DFT results

We ran r2SCAN on the As interstitial in PZT 50/50 in R3m (remark: the guest may have taken a host atom's site) and found that its Bader charge of the As atom (defect charge -3) is -1.06 e.

We ran r2SCAN on an As-for-F substitution in fluorite calcium fluoride and found that its Bader charge of the As atom (defect charge -2) is -1.92 e.

When an As-for-W substitution in 2H-tungsten disulfide in P6_3/mmc is calculated with r2SCAN+rVV10, the Bader charge of the As atom (defect charge 0) is 0.78 e and the Bader charge of the As atom (defect charge -1) is 0.80 e.

When an As-for-O substitution in tungsten trioxide in P2_1/c (Wyckoff position 4e, coordinated by 2 W at 1.91 Å on average) is calculated with r2SCAN, the Bader charge of the As atom (defect charge +5) is 1.92 e.

We ran r2SCAN on an As-for-O substitution in hafnium oxide in P4_2/nmc and found that its Bader charge of the As atom (defect charge +7) is 2.88 e, its Bader charge of the As atom (defect charge +5) is 1.70 e, its Bader charge of the As atom (defect charge +1) is -0.37 e and its Bader charge of the As atom (defect charge -1) is -1.37 e.

We ran r2SCAN on an As-for-Te substitution in paratellurite (tellurium dioxide) and found that its Bader charge of the As atom (defect charge +1) is 2.76 e and its Bader charge of the As atom (defect charge -1) is 1.87 e.

We ran r2SCAN+rVV10 on As on In's site in zinc-blende InP in F-43m and found that its Bader charge of the As atom (defect charge +2) is 0.32 e, its Bader charge of the As atom (defect charge +1) is 0.36 e and its Bader charge of the As atom (defect charge 0) is 0.39 e.

When a neutral As atom on Si's site in H-covered 4H-SiC(0001) (0.98 nm² cell) is calculated with r2SCAN+rVV10 (remark: a state is metallic, and so sensitive to the k-mesh; charges from the smooth valence density), the Bader charge of the As atom (in the top atomic layer) is 1.31 e, the Bader charge of the As atom (in the third atomic layer) is 1.35 e and the Bader charge of the As atom (in the fifth atomic layer) is 1.33 e.

We ran r2SCAN+rVV10 on an As-for-Te substitution in tellurobismuthite (bismuth telluride) (6c site, 3 Bi and 2 Te neighbors at an average distance of 3.36 Å) and found that its Bader charge of the As atom (defect charge -1) is -0.49 e.

When an As-for-O substitution in alpha-quartz germanium dioxide in P3_121 is calculated with r2SCAN, the Bader charge of the As atom (defect charge +5) is 1.92 e, the Bader charge of the As atom (defect charge +3) is 1.53 e, the Bader charge of the As atom (defect charge +1) is 0.80 e, the Bader charge of the As atom (defect charge 0) is -0.04 e and the Bader charge of the As atom (defect charge -1) is -0.38 e.

When a neutral As atom on P's site in adsorbate-free InP(001) in the 2×4 mixed-dimer structure (surface supercell of 2.77 nm²) is calculated with r2SCAN+rVV10, the Bader charge of the As atom (in the top atomic layer) is -0.68 e, the Bader charge of the As atom (in the third atomic layer) is -0.87 e, the Bader charge of the As atom (in the fifth atomic layer) is -0.85 e and the Bader charge of the As atom (in the seventh atomic layer) is -0.86 e.

We ran r2SCAN on an As-for-O substitution in sinoite (disilicon dinitride oxide) and found that its Bader charge of the As atom (defect charge +3) is 0.65 e, its Bader charge of the As atom (defect charge +2) is 0.12 e, its Bader charge of the As atom (defect charge 0) is -1.11 e and its Bader charge of the As atom (defect charge -1) is -1.62 e.

We ran r2SCAN+rVV10 on the As interstitial in 2H-tungsten diselenide in P6_3/mmc and found that its Bader charge of the As atom (defect charge +2) is 0.59 e, its Bader charge of the As atom (defect charge 0) is -0.22 e and its Bader charge of the As atom (defect charge -1) is -0.26 e.

When an As-for-Ge substitution in zinc-blende Ge0.5Si0.5 is calculated with r2SCAN, the Bader charge of the As atom (defect charge +1) is -1.09 e and the Bader charge of the As atom (defect charge 0) is -0.98 e.

We ran r2SCAN on interstitial As in rutile MgF2 in P42/mnm and found that its Bader charge of the As atom (defect charge -2) is -1.45 e and its Bader charge of the As atom (defect charge -3) is -2.16 e.

We ran r2SCAN on an As-for-N substitution in c-boron nitride and found that its Bader charge of the As atom (defect charge +1) is -0.93 e and its Bader charge of the As atom (defect charge 0) is -1.06 e.

When an As-for-N substitution in α-silicon nitride (substitutional on Wyckoff letter c (multiplicity 6), silicon coordination number 3, mean neighbour distance 1.73 Å) is calculated with r2SCAN (remark: may be far off, from a poor partition), the Bader charge of the As atom (defect charge +4) is 0.74 e, the Bader charge of the As atom (defect charge +2) is -0.72 e, the Bader charge of the As atom (defect charge +1) is -1.44 e, the Bader charge of the As atom (defect charge 0) is -1.90 e and the Bader charge of the As atom (defect charge -2) is -1.84 e.

We ran r2SCAN on an As-for-Be substitution in alpha-beryllium oxide and found that its Bader charge of the As atom (defect charge -5) is -2.15 e.

When the As interstitial in zinc-blende silicon carbide is calculated with r2SCAN (remark: the guest may have taken a host atom's site), the Bader charge of the As atom (defect charge +5) is 1.48 e, the Bader charge of the As atom (defect charge +2) is -2.00 e and the Bader charge of the As atom (defect charge +1) is -1.97 e.

When an As-for-O substitution in ferroelectric lithium tantalate in R3c is calculated with r2SCAN, the Bader charge of the As atom (defect charge +3) is 0.91 e, the Bader charge of the As atom (defect charge +1) is -0.27 e and the Bader charge of the As atom (defect charge -1) is -1.19 e.

We ran r2SCAN on an As-for-Zr substitution in zirconia in P4_2/nmc and found that its Bader charge of the As atom (defect charge +1) is 2.83 e and its Bader charge of the As atom (defect charge -1) is 1.84 e.

When an As-for-Ge substitution in α-germanium selenide in Pnma is calculated with r2SCAN+rVV10, the Bader charge of the As atom (defect charge +1) is 0.57 e and the Bader charge of the As atom (defect charge -1) is 0.17 e.

When the As interstitial in corundum-type gallium oxide is calculated with r2SCAN (remark: the guest may have taken a host atom's site), the Bader charge of the As atom (defect charge +5) is 2.86 e.

When an As-for-Zr substitution in zircon-type ZrSiO4 is calculated with r2SCAN, the Bader charge of the As atom (defect charge +1) is 2.76 e and the Bader charge of the As atom (defect charge -1) is 1.89 e.